Simulation summary

[PET-OMat-S (machine-learned potential)] In3Te4 [C2/m]: bulk modulus = 23 GPa
[r2SCAN] KAuTeSe2 [C2/c]: bulk modulus = 16 GPa